compound; symmetry; case; theory; remark; calculated E_gap [eV]; expt.
Cs3MoO3H3; R3, no. 146; +1% uniaxial strain along [1-100]; HSE06 hybrid DFT; -; 4.10; -
Zr2PdSi2; Immm, no. 71; +3% uniaxial strain along [010]; optB88-vdW; -; 0.00; -
RuGe4; P3121, no. 152; -; PBEsol+DMFT; -; 0.00; -
Pt4BSi; C2/m; -; HSE06 hybrid DFT; -; 0.00; -
In4GeP2Te; I-42m, no. 121; -; LAK; -; 0.67; -
Nb2O5; C2/m, no. 12; +2.25% shear strain between [100] and [010]; GGA-PBEsol; -; 2.58; Nb2O5 (phase not stated): band gap = 3.4 eV (n-type)
Pt2Al3; P-3m1, no. 164; -2.4% uniaxial strain along [0001]; SCAN; -; 0.00; -
ScSb3Se6; R-3m, no. 166; +1% biaxial strain in the (0001) plane, other dimensions held; rev-vdW-DF2; doubtful: the gap is so narrow that the bands may be crossed or inverted; 0.09; -